Simulation summary

Crystal & Case & Functional & Remark & Energy relative to the preferred form with site symmetry mm2 [eV] & Mean radius R1 of the first coordination shell of O [Å] & Shortest nearest-neighbour bond length at the oxygen atom [Å] & Longest bond distance from O to its first coordination shell [Å] & O displacement from the substitutional site [Å] \\
\hline
SiGe (F-43m) with 6.25% of the Si atoms replaced by O (1.5×10²¹ cm⁻³) & ordered alloy, periodic array of neutral dopants, at the undoped r2SCAN lattice, lowest competing form, site symmetry 3m & r2SCAN & not checked against measurements & 0.04 & 2.282 & 2.054 & 2.966 & 0.67 \\